CaC2-type YbC2: calculated and measured properties

### Density
| source | value | notes |
|---|---|---|
| r2SCAN | 7.81 g/cm³ | calculated |
| r²SCAN+rVV10 | 7.95 g/cm³ | calculated |
| experiment | 8.1 g/cm³ | - |
| experiment | 8.097 g/cm³ | X-ray |

### Formation energy
| source | value | notes |
|---|---|---|
| r2SCAN | -0.286 eV/atom | calculated |
| r²SCAN+rVV10 | -0.313 eV/atom | calculated |
| experiment | -76.5 kJ/mol, or -0.264 eV/atom | formation enthalpy |
| experiment | -17.9 kcal/mol, or -0.259 eV/atom | formation enthalpy, 298.15 K |
| experiment | -75.3 kJ/mol, or -0.26 eV/atom | formation enthalpy, 298 K |